We ran r2SCAN+rVV10 on tricarbonyl(1,3-cyclohexadiene)ruthenium adsorbed on bare Cu2O(111) (coverage 0.81 per nm², intact) (remark: a bond of the surface opens) and found that its minimum Ru-Cu distance between adsorbate Ru and surface Cu is 2.69 angstrom, its minimum C-Cu distance between adsorbate C and surface Cu is 1.98 angstrom, its minimum O-Cu distance between adsorbate O and surface Cu is 1.85 angstrom, its minimum C-O distance between adsorbate C and surface O is 1.32 angstrom, its largest change in d(Ru–C) from the free to the adsorbed molecule is 0.279 angstrom and its largest change in d(C–O) from the free to the adsorbed molecule is 0.143 angstrom.